## Cu3TaS2Te2 (Cmm2)
PET-OMat-S (machine-learned potential) results
heat of formation: -0.45 eV/atom

## Ag2CdSiSe2S2 (#7)
PET-OMat-S (machine-learned potential) results
heat of formation: -0.42 eV/atom